Simulation summary

gas-phase dissociation NiH(acac)⁻ → Ni(acac)⁻ + H, acac: acetylacetonato; ωB97M-V//ωB97X-D3(BJ) (remark: not checked against measurements); ΔE of dissociation at 0 K: 3.39 eV
rhombohedral B6BaNi12 (#166), r2SCAN structure; PBEsol + Boltzmann transport with a constant mean free path (remark: the same calculation in r2SCAN missed its lab check; a component's sign depends on the scattering that is assumed); normal Hall coefficient at 295 K (low field along a, negative for n-type conduction): -1.80 ×10⁻¹⁰ m³/C; ordinary weak-field Hall coefficient at 295 K with the field along the c axis (negative for electron-like carriers): 0.639 ×10⁻¹⁰ m³/C; direction-averaged ordinary low-field Hall coefficient R_H at 295 K (negative for electrons): -0.986 ×10⁻¹⁰ m³/C
w-Al0.67Sc0.33N with Be at 6.25% of the metal sites and charge-balancing vacancies at 2.08% of the N sites, stress-free, one quasi-random Al29Sc16Be3N47 cell, single domain; r2SCAN+rVV10 (remark: not checked against measurements); stiffness matrix element C11: 276 GPa; stiffness matrix element C12: 128 GPa; stiffness matrix element C13: 116 GPa; stiffness matrix element C33: 196 GPa; stiffness matrix element C44: 89 GPa
gas-phase dissociation SnF4(NMe3)⁺ (in loosely held pieces) → SnF4 + NMe3⁺; ωB97M-V//ωB97X-D3(BJ) (remark: not checked against measurements); ΔE of dissociation at 0 K: 0.23 eV
reaction Ru(chd)* → Ru(cyclo[CH2CHCHCHCHCH])* + H* on Al-terminated RuAl(100), chd: 1,3-cyclohexadiene; r2SCAN+rVV10//rev-vdW-DF2 (remark: this method puts whole depositions too far uphill); reaction energy at infinite separation of the adsorbed species: 0.45 eV
Si, Zn_Si–C_Si pair, charge -1, spin 1/2, about Cs symmetry, nucleus: Si with 4 Si at 2.36 to 2.38 Å, 2.37 Å from the atom with the most spin, mean of 2 alike; r2SCAN on HSE06 geometries; spin-up minus spin-down electron count in the atom's Voronoi cell: 0.045 electrons
gas-phase reaction Ga(NMe2)(OH)2 → Ga(OH)2 + NMe2; PBE0-D3(BJ); Ga-N internuclear distance to the outgoing ligand in the undissociated reactant: 1.795 Å; Wiberg-Mayer bond order to the leaving group (total): 0.93; inverse compliance constant of the breaking bond: 399 N/m; QTAIM charge of the leaving ligand in the reactant: -0.51 e; electronic dissociation energy to frozen fragments: 307 kJ mol⁻¹
H3O⁺-mediated hydrolysis of the Si–O bond of Si(OH)3-OH in water, 3 further explicit waters, etchant at 1 mol/L, associative path; PBE0-D3(BJ)/SMD//B3LYP-D4 (remark: this method missed its lab check; probably too high, as the hydronium must stay beside the bond); ΔG_RC relative to isolated reactants (T = 25 °C): 24.0 kJ mol⁻¹; ΔG‡(TS1) vs. separated reactants (Si–O formation + H transfer, 25 °C): 65.9 kJ mol⁻¹; Gibbs free energy change for forming the intermediate adduct from the separated reactants at 25 °C: 68.3 kJ mol⁻¹; ΔG(separated reactants → TS2) for Si–O bond cleavage with transfer of hydrogen at 25 °C: 65.2 kJ mol⁻¹; Gibbs free energy of the product complex relative to the separated reactants at 25 °C: 22.9 kJ mol⁻¹
boron–barium neutral-atom pair in isolation, lowest electronic state found, relative to the separate atoms; scalar-relativistic r2SCAN (remark: not checked against measurements); interaction energy ΔE_int at 0.15 Å: 9150.0 eV; interaction energy ΔE_int at 0.2 Å: 5305.4 eV; interaction energy ΔE_int at 0.25 Å: 3292.3 eV; interaction energy ΔE_int at 0.3 Å: 2170.5 eV; interaction energy ΔE_int at 0.35 Å: 1512.5 eV; interaction energy ΔE_int at 0.4 Å: 1098.4 eV
aqueous [Ce(C2H5O7P2)(OH)(H2O)5]⁻ ion, square antiprismatic, doublet, ligand bound by 2 phosphoryl O, protonated at alcohol O and phosphoryl O; ligand, in any protonation state: 1-hydroxyethane-1,1-diphosphonate; B3LYP-D4/C-PCM with no outer waters; highest normal-mode frequency (harmonic): 3839 cm⁻¹
gas-phase dissociative electron attachment e⁻ + SiMe3(CH2tBu) → SiMe3 + CH2tBu⁻; PBE0-D3(BJ)//ωB97X-D3(BJ) (remark: not checked against measurements); thermochemical threshold at 0 K: 3.62 eV
amorphous mixed oxide of indium, gallium and zinc in the atomic proportions 5:1:3, In atom (bonded to 5 O at 2.10 to 2.14 Å), defect-free, quenched sample 3; r2SCAN meta-GGA (remark: such values missed their lab check, which had only other elements; a learned potential made the glass); ¹¹⁵In C_Q: 173 MHz; electric-field-gradient (EFG) asymmetry η: 0.55
hydroxylated (001) face of anatase-phase TiO2 bearing 4.7 terminal OH groups per square nanometer, surface Ti atom (bonded to 6 O; 1.4 Å below the adsorbate-free surface's top heavy atom) beside the adsorbed product of the step O-Ti(OiPr)3* + H2O → O-Ti(OH)(OiPr)2* + iPrOH (earlier: Ti(OiPr)4 binds at O-H and loses OiPr as iPrOH), coverage 0.78 per nm²; HSE06 ΔSCF on r2SCAN+rVV10 geometries (remark: its lab check passed, but had no case like this; the real surface's full reconstruction is left out; its calibration, in a metal, may not carry over; the product may have lower forms; less sure for a transition metal in a compound); E_B(Ti 2p3/2) (adsorbate-free surface E_vac = 0, calibrated to one experimental line): 463.43 eV
heavily tungsten-doped SnO2 (P42/mnm) with 3.12% tin-site substitution (8.6×10²⁰ cm⁻³), periodic array of neutral dopants, at the undoped r2SCAN lattice, no spin-orbit coupling; LAK on r2SCAN geometries (remark: the same calculation in HSE06 missed its lab check; the Fermi level is uncertain); E_F relative to the VB edge: 3.304 eV; increase in the optical gap ΔE_g,opt: 1.276 eV
an isolated pair of neutral Mg and Ga atoms, lowest electronic state found, spin-unrestricted; scalar-relativistic r2SCAN; excess of α over β electrons at an interatomic distance of 0.2 Å: 1; excess of α over β electrons at an interatomic distance of 0.25 Å: 1; excess of α over β electrons at an interatomic distance of 0.3 Å: 1; excess of α over β electrons at an interatomic distance of 0.35 Å: 1; excess of α over β electrons at an interatomic distance of 0.4 Å: 1; excess of α over β electrons at an interatomic distance of 0.45 Å: 1
amorphous mixed oxide of indium, gallium and zinc in the atomic proportions 3:1:1, In atom (bonded to 6 O; 3.88 Å from the defect) at an O vacancy holding one H (charge +1; as H on metal; the missing O was bonded to 1 In and 3 Zn; nearest metals Zn at 2.0 Å, Zn at 2.1 Å, Zn at 2.4 Å, In at 2.5 Å and In at 3.0 Å); r2SCAN meta-GGA (remark: such values missed their lab check, which had only other elements; a learned potential made the glass; the sign means little, as η is near 1); ¹¹⁵In C_Q: -180 MHz; electric-field-gradient (EFG) asymmetry η: 0.94
gas-phase reaction GaEt3 + H2S → GaEt2(SH) + C2H6; ωB97M(2)//PBE0-D3(BJ) (remark: not checked against measurements; the barrier from the reactants' complex may be much higher); Δ‡H (one step, 298 K, from separated reactants): 43.6 kJ mol⁻¹
gaseous Ir(CO)3(NO), name: tricarbonyl(nitrosyl)iridium; binary-encounter-Bethe (BEB) theory on Hartree-Fock orbitals with an ωB97M-V threshold (remark: not checked against measurements; Hartree-Fock's electronic state may differ from DFT's); total electron ionization cross section at 70 eV: 14.9 Å²; total electron ionization cross section at 100 eV: 15.2 Å²; total electron ionization cross section at 200 eV: 13.1 Å²; total electron ionization cross section at 500 eV: 8.17 Å²; total electron ionization cross section at 1000 eV: 5.09 Å²
hexafluorobutadiene adsorbed on amorphous Al2O3 with 7.2 F per nm², coverage 0.90 per nm², intact; rev-vdW-DF2//r2SCAN+rVV10 (remark: not checked against measurements; one small patch, and a learned potential made the glass; the surface is metastable, as it has a lower form); E_ad (negative values indicate attraction to the surface): -0.71 eV
bcc Nb/fcc Cu heterointerface with Nb(110) ∥ Cu(111) as the contact planes, listed from the bottom up, matched at 10:14 surface cells, strained by up to 1.6%, each crystal's close-packed rows turned from the last one's by 9°; r2SCAN + Landauer transport (remark: this method missed its lab check; an idealized interface); specific resistance (resistance × area): 0.722 fΩ m²; average probability that an electron coming from the lower Nb is reflected: 62.7 %; average electron reflection coefficient, incident from the top Cu: 37.8 %; G/A (Landauer): 0.6954 ×10¹⁵ S/m²
CO adsorbed on Sc/Si-terminated ScSi(010) (axes c < a < b); r2SCAN+rVV10//rev-vdW-DF2 (remark: the same calculation in rev-vdW-DF2 missed its lab check; the program warned about an electronic state); adsorption energy, with more negative values meaning stronger binding: -1.74 eV; reaction energy to form it from the gases CH4, H2O and H2: 1.33 eV
zinc blende AlN doped with 45.8% Sc on the cation sites, stress-free, one quasi-random Al26Sc22N48 cell; r2SCAN+rVV10; a lattice parameter: 4.592 Å
gas-phase silylation reaction WOF4 + SiH4 → WO(SiH3)F3 + HF; transition-state theory with Eckart tunneling on ωB97M-V//ωB97X-D3(BJ) (ωB97X-V for some structures) (remark: not checked against measurements); decadic logarithm of the reaction rate constant in cm³ per molecule per second at 100 °C in the high-pressure limit: -39.8; decadic logarithm of the reaction rate constant in cm³ per molecule per second at 200 °C in the high-pressure limit: -34.0; decadic logarithm of the reaction rate constant in cm³ per molecule per second at 300 °C in the high-pressure limit: -30.2; decadic logarithm of the reaction rate constant in cm³ per molecule per second at 400 °C in the high-pressure limit: -27.5
reaction MoCpN* → MoN* + (Cp)* on Mo/N-terminated β-Mo2N(001); harmonic transition-state theory on rev-vdW-DF2 (remark: this method missed its lab check on barriers; DFT didn't follow the whole path); log10 of the forward rate constant in s⁻¹ at 200 °C: 3.0; log10 of the forward rate constant in s⁻¹ at 300 °C: 4.6; log10 of the forward rate constant in s⁻¹ at 400 °C: 5.8; 300 °C reverse rate constant per site at unit coverages, log10(k/s⁻¹): 10.0
gaseous SiHClBrI⁻, doublet, anion of: bromochloroiodosilane; ωB97X-D3(BJ); net atomic charge of silicon in the Hirshfeld scheme: 0.09 e; net atomic charge of hydrogen in the Hirshfeld scheme: -0.10 e; net atomic charge of chlorine in the Hirshfeld scheme: -0.24 e; net atomic charge of bromine in the Hirshfeld scheme: -0.34 e; net atomic charge of iodine in the Hirshfeld scheme: -0.40 e; Hirshfeld N_α − N_β for the Si atom: 0.48
β-Ga2O3, O_i–Al_Ga pair, charge +1, spin 1/2, on the Ga site with 6 O at a mean 2.00 Å, about C1 symmetry, nucleus: O with 3 Ga at 1.84 to 1.94 Å, 2.61 Å from the atom with the most spin; PBEsol on HSE06 geometries; isotropic ¹⁷O hyperfine constant A_iso: -6.99 MHz; anisotropic ¹⁷O hyperfine coupling constant b (A∥ = a + 2b): -7.00 MHz; electric quadrupole interaction constant eQV_zz/h of O-17: 5.23 MHz; spin-up minus spin-down electron count in the atom's Voronoi cell: 0.042 electrons
clean m-HfO2(001), etch step SF6(g) → 2 F (each on 2 Hf) + SF4 (on 1 O) (SF6 breaking its S-F bond), 1.06 nm² cell; HSE06-D3(BJ)//r2SCAN+rVV10 (remark: not checked against measurements; the surface is metastable, as it has a lower form); E_ads of the reactant prior to reaction (more negative = stronger binding): -0.34 eV; reaction energy from the separated reactants to the product: -3.54 eV
reaction IF2(g) → IF(g) + F(g); r2SCAN-D4//ωB97X-D3(BJ) (remark: not checked against measurements); bond dissociation energy at 0 K: 2.39 eV
amorphous mixed oxide of indium, gallium and zinc in the atomic proportions 5:1:6, O atom (bonded to 1 In and 3 Zn; 3.86 Å from the defect) at an O vacancy holding one H (charge -1; as H on metal; the missing O was bonded to 1 In and 3 Zn; nearest metals Zn at 1.6 Å, Zn at 1.8 Å, In at 2.0 Å, Zn at 2.2 Å and Zn at 3.1 Å); r2SCAN meta-GGA (remark: such values missed their lab check; a learned potential made the glass; it may ionize in a larger cell; metals trap two of the electrons, and in HSE06 such forms are almost never as stable as charge +1); ¹⁷O NMR quadrupolar coupling parameter C_Q: 1.58 MHz; electric-field-gradient (EFG) asymmetry η: 0.26
one Cr atom on suspended single-layer 1H-MoS2 with a vacancy cluster of one Mo plus three nearest-neighbour S atoms, cut from the top face, at the transition state for passing through; r2SCAN+rVV10; structural deformation energy of the sheet: 1.31 eV
triclinic ordered Hf0.5Zr0.5O2 (#2), Fe_i center, an ordered alloy; HSE06 hybrid DFT (remark: a lower state may be missing; a charge may not be stable; this method missed its lab check); q_max (stable charge states): 4 e
amorphous InGaZnO4 of low density (4.75 g/cm³), O atom (bonded to 1 In, 1 Ga and 1 Zn; 3.20 Å from the defect) at interstitial H (charge -1; as H on metal; nearest metals In at 1.9 Å, In at 1.9 Å, Ga at 3.2 Å, Ga at 3.2 Å and Zn at 3.3 Å); r2SCAN meta-GGA (remark: such values missed their lab check; a learned potential made the glass; usually not the lowest form at this charge; includes a lasting rearrangement of the glass); ¹⁷O NMR quadrupolar coupling parameter C_Q: 5.09 MHz; electric-field-gradient (EFG) asymmetry η: 0.50